Within HSE06 ΔSCF on r2SCAN geometries, an O atom (of a hydroxyl; neighbours Zn at 2.01 Å (which has 4 O), In at 2.16 Å (5 O); H at 0.966 Å; 0.97 Å from the defect) at interstitial H (charge -1; as a hydroxyl; nearest metals Zn at 2.7 Å, In at 2.7 Å, In at 3.1 Å, Zn at 3.2 Å and Ga at 3.3 Å) in amorphous In-Ga-Zn-O (In:Ga:Zn = 1:4:1) (remark: a learned potential made the glass; metals trap two of the electrons, and in HSE06 such forms are almost never as stable as charge +1; without the cell's charged background, about 0.2 eV higher per unit of positive charge) is found to have a core-level O 1s binding-energy shift (relative to its element's mean in the defect-free film) of 0.54 eV.
Within harmonic transition-state theory on rev-vdW-DF2, the reaction MoCp2Cl2* + Al* → MoCp2Cl* + AlCl* on Mo(110) (remark: this method missed its lab check on barriers; an adsorbate's ring lies on the surface, and has nearly left its metal; further bonds break past the saddle) is found to have a log10 of the backward rate constant in s⁻¹ (300 °C, per site at unit coverages) of -13.7.
the product complex of the gas-phase ligand exchange InH2(CH3) + BH3 → InH3 + BH2CH3 (singlet) was studied in r2SCAN-D4//ωB97X-D3(BJ) (remark: not checked against measurements), where its enthalpy at 298 K relative to the separated reactants equals -153.6 kJ/mol.
Within r2SCAN+rVV10, cation–anion co-doped tetragonal Hf₀.₅Zr₀.₅O₂ (P42/nmc) with Al on 6.25% of cation sites and H on 3.12% of anion sites (zero external stress, random alloy modelled by one Hf₁₅Zr₁₅Al₂O₆₂H₂ SQS) (remark: the tetragonal cell is distorted, and is tetragonal only on average) is found to have a mean Bader charge of Al of 2.59 e, a mean Bader charge of Hf of 2.72 e, a mean Bader charge of Zr of 2.69 e, a mean Bader charge of O of -1.37 e and a mean Bader charge of H of -0.62 e.
Within HISS, substitutional nitrogen (N_O) near the interface in an amorphous Al₂O₃-on-InGa₃Zn₂O₈ stack, both layers amorphous (distance to interface 1 = 6.3 Å, in a-InGa₃Zn₂O₈, nearest neighbors 1 × Ga, 2 × In, 1 × Zn) (remark: one site in one model; not converged with the cell's size; the same calculation in HSE06 missed its lab check) is found to have an effective correlation energy U (charge 0) of -0.31 eV.
the attack of F⁻(aq) that cleaves the Ti–O linkage in Ti(OSiH₃)₂(OH)–OSiH₃ (a molecular model of titanium silicate) (with 3 extra explicit water molecules and 1 M etchant, route where the new group first attaches to the metal) was studied in LC-ωPBE-D3(BJ)/SMD//B3LYP-D4 (remark: this method missed its lab check; the change with temperature is unreliable; the metal has fewer neighbors than in many solids, so may react far more easily than its film; the metal may hold too few waters; ωB97M-V's barriers on metals are below measured ones; forms with a further bridge, which can be much lower, were left out), where its log10 of the Eyring rate per bond in s⁻¹ (80 °C, 1 mol/L of etchant) equals 5.9.
A P self-interstitial in ZB InP (charge -1, C2 symmetry, further mode above the host's phonon bands: the highest of 3, largest on a P with 4 In as neighbours) was studied in r²SCAN (remark: may depend on the cell's size and k-points), where its harmonic wavenumber equals 363 cm-1.
Within DD-PBE0 on HSE06 geometries, the Ta-Y pair (Ta_Hf–Y_Hf) in monoclinic HfO₂ (space group P2₁/c) (charge +1, spin 1/2, about C1 symmetry, nucleus: Hf with 7 O at 2.06 to 2.18 Å, 2.15 Å from the atom with the most spin) (remark: the isotropic part lacks core polarization) is found to have an isotropic ¹⁷⁷Hf hyperfine coupling a of -17.4 MHz and an axial ¹⁷⁷Hf hyperfine coupling b (A∥ = a + 2b) of 0.70 MHz.
Within PBEsol on r2SCAN geometries, Ru substituting for Ti at the unstable stacking fault for 1/3[-12-10] slip on (10-10) in Ti (space group P6₃/mmc) (remark: not checked against measurements; a lower structure may be missing) is found to have a segregation energy (on the site nearest the fault plane, negative if bound) of -0.335 eV and a segregation energy (on the lowest site near the fault, negative if bound) of -0.549 eV.
The Si-Ta pair (Si_Zr–Ta_Zr) in monoclinic ZrO₂ (space group P2₁/c) (charge 0, spin 1/2, about C1 symmetry, nucleus: O with 3 Zr at 2.08 to 2.14 Å, 2.79 Å from the atom with the most spin) was studied in PBEsol on HSE06 geometries (remark: this charge is never the stable one), where its isotropic ¹⁷O hyperfine coupling a equals -42.7 MHz, its axial ¹⁷O hyperfine coupling b (A∥ = a + 2b) equals -4.32 MHz, its quadrupole coupling eQVzz/h of ¹⁷O equals 0.73 MHz and its net spin on the atom (in its Voronoi cell) equals 0.052 electrons.
Within r²SCAN, Y diffusing by the vacancy mechanism in RhAl (space group Pm-3m) (substitutional on the Al site, paired with V_Al) is found to have a Bader charge of Y (at the transition state) of 1.56 e, a magnetic moment of Y (at the transition state) of 0 μB, a relaxation volume (at the transition state) of 13.6 Å³, a shortest Y-Rh distance (at the transition state) of 2.66 Å and a shortest Y-Al distance (at the transition state) of 3.02 Å.
NbAl₃ (space group I4/mmm) (D0₂₂, uniaxial deformation normal to (100) with the transverse lattice clamped) was studied in r²SCAN (remark: past the first instability in r2SCAN), where its distance between the Al-Al neighbours that the load stretches most (at 18% tensile strain) equals 2.965 Å, its distance between the Al-Al neighbours that the load stretches most (at 21% tensile strain) equals 3.009 Å, its distance between the Al-Al neighbours that the load stretches most (at 24% tensile strain) equals 3.054 Å, its distance between the Al-Al neighbours that the load stretches most (at 27% tensile strain) equals 3.099 Å and its distance between the Al-Al neighbours that the load stretches most (at 30% tensile strain) equals 3.144 Å.
Within RPBE//rev-vdW-DF2, CH₃OH* dissociation to CH₂OH* + H* on PF₃/Rh(111) with 3.0 PF₃ species/nm² (1.01 nm² surface supercell) (remark: not checked against measurements) is found to have a reaction energy (each species adsorbed separately) of 0.14 eV.
Within LAK ΔSCF on r2SCAN geometries, an O atom (neighbours Zn at 1.96 Å (which has 4 O), Ga at 1.97 Å (5 O), Ga at 1.97 Å (5 O); 2.56 Å from the defect) at an O vacancy holding one H (charge +1; as H on metal; the missing O was bonded to 1 In and 2 Zn; nearest metals Zn at 1.9 Å, In at 1.9 Å, Zn at 1.9 Å, Ga at 3.5 Å and Ga at 3.7 Å) in amorphous In-Ga-Zn oxide (In:Ga:Zn = 1:2:1) (remark: not checked against measurements; a learned potential made the glass; includes a lasting rearrangement of the glass; without the cell's charged background, about 0.2 eV higher per unit of positive charge) is found to have a core-level O 1s binding-energy shift (relative to its element's mean in the defect-free film) of -0.03 eV.
Within PBEsol on HSE06 geometries, the Hf-Zr pair (Hf_Al–Zr_Al) in corundum (Al₂O₃) (q = -1, S = 1/2, approximately C1 symmetry) is found to have a net spin on all the Al atoms of 0.04 electrons, a net spin on all the Hf atoms of 0.27 electrons, a net spin on all the O atoms of 0.32 electrons and a net spin on all the Zr atoms of 0.36 electrons.
Within r²SCAN, interstitial N near the interface of SiO2 on Si3N4 (3.1 Å into the amorphous Si3N4 from interface 1, bonded to 1 N + 2 Si at charge +1, bonded to 3 Si at charge -3) (remark: one site in one model; shallow levels aren't counted) is found to have a stable charge with the Fermi level at the VBM of amorphous Si3N4 of 1 e and a stable charge with the Fermi level at the CBM of amorphous Si3N4 of -3 e.